r2SCAN+rVV10 gives the reaction CoCp2 → Co(C5H5)* + C5H5* (dissociative adsorption) on bare Co(0001) (0.84 nm² cell) (remark: the saddle covers only part of the step) a length of the shortest of 5 scissile Co–C bonds in the TS geometry of 2.15 Å, a TS bond length r(Co–C), longest of 5 bonds broken in the reaction of 2.73 Å and a lower-bound estimate of the transition structure's imaginary frequency of 88 cm^-1.